First-principles data

According to PBEsol, Sr₄AlGaTa₂O₁₂ (P4/m, #83) has a CBM effective mass of 1.01 m_0.

At the r²SCAN level, SnGeO4 (Pc) shows a CBM effective mass of 0.47 m_0.

According to PBE, Sn2GeSi2CN8 (Pm) has a CBM effective mass of 0.32 m_0.

At the WC level, SnGe₂Si₉ (Cm, #8) shows a CBM effective mass of 0.26 m_0.